At the HSE06-D3(BJ)//r2SCAN+rVV10 with a ωB97M-V cluster correction level, the reaction O-BCl(OH)* + H2O → O-B(OH)2* + HCl (co-reactant's ligand exchange; following O-H* + BCl3 → O-BCl2* + HCl and then O-BCl2* + H2O → O-BCl(OH)* + HCl; the grafted B is bonded to one O of the surface) on hydroxylated α-cristobalite SiO2(101) (single silanols, 4.9 OH/nm²) (cell area 1.63 nm²) (remark: not checked against measurements) shows an energy of adsorption of the unreacted species (exothermic taken as negative) of -0.74 eV, a final-state energy with the by-product desorbed, referenced to the isolated reactants of -0.41 eV, a relative energy of the adsorbed product state before desorption (separated reactants = 0) of -0.76 eV and a desorption energy of the gas-phase product of 0.35 eV.